At the rev-vdW-DF2 level, the transition state of boron in-diffusion at the (0001) surface of ruthenium (between the most stable absorbed states of B at depths ≤ 2.15 Å and 2.15–4.3 Å, at 1.7 atoms/nm²) shows a vibrational frequency of B in the fixed host (lower of two modes across the path) of 876 cm⁻¹ and a vibrational frequency of B in the fixed host (higher of two modes across the path) of 879 cm⁻¹.
According to rev-vdW-DF2, the B adatom on Pt(111) (B coverage 2.1 atoms/nm², lowest-energy site) has a vibrational frequency of B in the fixed host (lowest of three modes) of 523 cm⁻¹, a vibrational frequency of B in the fixed host (middle of three modes) of 525 cm⁻¹ and a vibrational frequency of B in the fixed host (highest of three modes) of 552 cm⁻¹.
At the rev-vdW-DF2 level, subsurface B_i in Rh(111) (B areal density 1.8 nm⁻², energetically preferred site in the top 2.15 Å of the solid) shows a vibrational frequency of B in the fixed host (lowest of three modes) of 561 cm⁻¹, a vibrational frequency of B in the fixed host (middle of three modes) of 561 cm⁻¹ and a vibrational frequency of B in the fixed host (highest of three modes) of 604 cm⁻¹.
According to rev-vdW-DF2, atomic B on the Al-terminated θ-CuAl2(001) surface (1.4 B atoms/nm², most stable site) has a vibrational frequency of B in the fixed host (lowest of three modes) of 427 cm⁻¹, a vibrational frequency of B in the fixed host (middle of three modes) of 514 cm⁻¹ and a vibrational frequency of B in the fixed host (highest of three modes) of 521 cm⁻¹.